First-principles data

Calculations on Zr2Pt2GaSb (Fdd2) with TASK yield a computed widest gap near the Fermi level of 1.415 eV and a computed gap between filled and empty levels of 1.415 eV.
Calculations on an Al dopant on a Ge site (next to 2 Ge and 6 Sc) in orthorhombic Ge₂Sc (Cmcm, orthorhombic) (sublattice concentration 1/36) with AM05 yield a density of states within about 0.4 eV of the Fermi level of 0.425 states/eV per atom.
Calculations on a Co dopant on a Fe site in monoclinic Fe₂MnNi₅Pt₂ (C2/m, monoclinic) (sublattice concentration 1/6) with HISS (remark: doubtful: the cells may be in different spin or electronic states, so their differences needn't come from the stated change) yield a density of states within about 0.4 eV of the Fermi level of 0.240 states/eV per atom, a spin polarisation near the Fermi level of -27.76 %, a net spin moment of the cell of 45.31 μB and a largest spin moment on one atom of 4.020 μB.
With HSEsol, we obtain for hexagonal Ag₃Pt₂Sc₃ (101̄0) (P6̄2m, hexagonal) (d_slab = 18.8 Å) a work function of 3.70 eV.
Calculations on monoclinic BN₂Sc (001) (C2/m, monoclinic) (d_slab = 14.6 Å) with r2SCAN yield a mean distance to the nearest neighbour of 1.650 Å, a distance between the film's outermost nuclei of 12.72 Å and a shortest distance between two atoms of 1.412 Å.
With Stillinger-Weber (force field), we obtain for the (100) surface of Cd6S5Te (C2) (18.9 Å film) a surface energy of 0.87 J/m2.
Calculations on the (100) surface of CaPb4S5 (Immm) (8.3 Å film) with r2SCAN yield a mean distance to the nearest neighbour of 2.710 Å, a distance between the film's outermost nuclei of 6.285 Å and a shortest distance between two atoms of 2.673 Å.
With r2SCAN, we obtain for the (100) surface of PtCu3 (I4/mmm) (7.4 Å film) a density of states within about 0.2 eV of the Fermi level of 0.330 states/eV per atom.
Calculations on the (001) surface of bct Sn (I4/mmm) (16.9 Å film) with MGGAC yield a density of states within about 0.2 eV of the Fermi level of 0.487 states/eV per atom.
Calculations on a (001) film of NiBiSe (about 9 Å thick, with In for the outermost Bi) with BEEF-vdW yield a density of states within about 0.2 eV of the Fermi level of 0.569 states/eV per atom.
Calculations on the (110) surface of MnCo2Al (Fm-3m) (6.0 Å film) with HSE06 yield a magnetic moment of 1.58 μB/atom.
Calculations on orthorhombic BaGa₂Si₂ (Cmcm, orthorhombic) with r2SCAN yield a computed band gap of 0.00 eV.
With r2SCAN, we obtain for irarsite (IrAsS) (P213) a longitudinal speed of sound in a polycrystal of 5.845 km/s, a transverse speed of sound in a polycrystal of 3.485 km/s and an elastic Debye temperature of 452.5 K.
With r2SCAN, we obtain for rhombohedral Al₈As₃PSb₄ (R3̄m, rhombohedral) a density of states within about 0.4 eV of the Fermi level of 0.325 states/eV per atom and an energy of mixing from Al2AsSb and Al2PSb in the R-3m structure of 3.011 meV/atom.
Calculations on Sc5CoGa4 (P4/mmm) with PBEsol yield a volume of 17.4 Å³/atom.
Calculations on tetragonal LaNi₂PSn (P4/nmm, tetragonal) with HSE06 (remark: doubtful: it includes the strain energy of another functional's geometry) yield a formation energy of -0.81 eV/atom.
With BEEF-vdW, we obtain for a Ge dopant on a P site in orthorhombic CsGaP (Immm, orthorhombic) (sublattice concentration 1/10) a density of states within about 0.4 eV of the Fermi level of 0.255 states/eV per atom.
Calculations on a S dopant on a N site (next to 1 In and 5 Sc) in tetragonal InN₃Sc₂ (P4/mmm, tetragonal) (sublattice concentration 1/24) with r2SCAN yield a lattice constant a of 3.238 Å, a lattice constant c of 13.83 Å, a mean distance from the doped site to its 6 nearest neighbours of 2.450 Å and a change in volume per atom of 2.165 %.
Calculations on the neutral Sb vacancy in orthorhombic La₄SSbSe₂ (Imma, orthorhombic) (32-atom simulation cell, with respect to the elemental phases) with r2SCAN yield a formation energy of 3.55 eV.
With PBEsol+U, we obtain for F substituting for O (site 3 of 3) in Ca3Cu2O5 (Immm) (20% F) a density of states within about 0.4 eV of the Fermi level of 0.136 states/eV per atom.
Calculations on the (110) surface of HfTiTe4 (Imma) (8.3 Å film) with HSE06 (remark: doubtful: it includes the strain energy of another functional's geometry) yield a surface energy of 0.33 J/m2.
With PBEsol, we obtain for the neutral Ba vacancy in tetragonal BaIr₂Sn₂ (I4/mmm, tetragonal) (25-atom simulation cell, with respect to the elemental phases) a formation energy of 3.16 eV.
With r2SCAN, we obtain for hexagonal BaBiK (P6₃/mmc, hexagonal) a lattice constant a of 6.126 Å, a lattice constant c of 7.564 Å, a density of 5.207 g/cm³, a mean distance to the nearest neighbour of 3.618 Å and a shortest distance between two atoms of 3.537 Å.
Calculations on a Cd dopant on an In site in tetragonal BaInMgPt₂ (I4̄m2, tetragonal) (sublattice concentration 1/5) with HSE06 yield a density of states within about 0.4 eV of the Fermi level of 0.394 states/eV per atom.
Calculations on monoclinic ClH₂O₂Yb (P2₁/m, monoclinic) with HSE06 yield a density of states within about 0.4 eV of the Fermi level of 0.387 states/eV per atom.
Calculations on rhombohedral AlCu₂Ni (112̄0) (R3m, rhombohedral) (d_slab = 7.9 Å) with HSE06 (remark: doubtful: it includes the strain energy of another functional's geometry) yield a surface energy of 1.51 J/m2.
With GAM, we obtain for a neutral Be vacancy in Be2Hf (P6/mmm) (36-atom cell, Hf-rich) (remark: doubtful: it includes the strain energy of another functional's geometry) a formation energy of 2.10 eV.
With r2SCAN, we obtain for tetragonal FeInSc₂ (110) (P4/mmm, tetragonal) (d_slab = 6.7 Å) a mean distance to the nearest neighbour of 2.781 Å, a distance between the film's outermost nuclei of 4.946 Å and a shortest distance between two atoms of 2.561 Å.
Calculations on trigonal C₂Ga₂TaV₃ (112̄0) (P3m1, trigonal) (d_slab = 4.4 Å) with r2SCAN+D3(BJ)-ATM yield a density of states within about 0.2 eV of the Fermi level of 0.507 states/eV per atom.
With HSE06, we obtain for monoclinic Al₄O₁₂Sc₃Y (Pm, monoclinic) a mean distance from Sc to its 8 nearest neighbours of 2.281 Å and a mean distance from Y to its 8 nearest neighbours of 2.357 Å.
Calculations on a Zn dopant on an Al site in cubic AlMn (Pm3̄m, cubic) (sublattice concentration 1/16) with PBEsol yield a density of states within about 0.4 eV of the Fermi level of 0.948 states/eV per atom, a spin polarisation near the Fermi level of -73.70 % and a largest spin moment on one atom of 2.018 μB.
With r2SCAN, we obtain for the (100) surface of Ni6GeTe2 (I4mm) (7.4 Å film) a work function of 4.62 eV.